Computed values

DFT (LDA) run on AlInSc3N5 [#160], Co substitutional on Al, substituted fraction x = 1/4 finished: cell length a = 3.123 Å, lattice parameter c = 37.49 Å, average nearest-neighbor distance at the 6-coordinate dopant site = 2.097 Å, per-atom volume change ΔV/V_0 = -0.901 %
DFT-PBEsol run on Y2Te2Se, Sb substituting for Te in a sheet, 1 in 14 finished: cell length a = 4.177 Å, thickness between the outermost atoms = 6.997 Å, average nearest-neighbor distance at the 3-coordinate dopant site = 2.975 Å, change in the in-plane area per atom = -1.081 %
DFT-r2SCAN run on Cd6SSe5 [#8] finished: cell length a = 22.41 Å, unit-cell edge length b = 4.313 Å, lattice parameter c = 7.032 Å, lattice angle β of the conventional cell = 90.02 deg
PBE+D3(BJ) run on Ga3P3H2 [#160] finished: cell length a = 3.860 Å, lattice parameter c = 32.07 Å, density ρ = 3.661 g/cc, mean nearest-neighbor separation = 1.887 Å, mean spacing of neighbouring layers = 10.69 Å
DFT-PBEsol run on TiSiC2 [#160], Zr substitutional on Ti, biaxially strained by -1% in the ordered crystal's own (0001) plane, 1 out of 16 finished: cell length a = 3.138 Å, lattice parameter c = 16.15 Å, average nearest-neighbor distance at the 4-coordinate dopant site = 2.123 Å, per-atom volume change ΔV/V_0 = 0.476 %
PBE+D3(BJ) run on SbVC2 [#160] finished: cell length a = 3.274 Å, lattice parameter c = 20.64 Å, density ρ = 5.114 g/cc, mean nearest-neighbor separation = 1.999 Å, mean spacing of neighbouring layers = 6.882 Å
DFT-PBEsol run on InGaAlN3 [P3m1], Ge substituting for Ga (site 2 of 2), 16.7% Ge finished: cell length a = 3.263 Å, lattice parameter c = 16.16 Å, average nearest-neighbor distance at the 4-coordinate dopant site = 1.906 Å, per-atom volume change ΔV/V_0 = 0.306 %
DFT-PBE run on GaIn2Sb2As [#8] finished: cell length a = 14.86 Å, unit-cell edge length b = 4.478 Å, lattice parameter c = 6.366 Å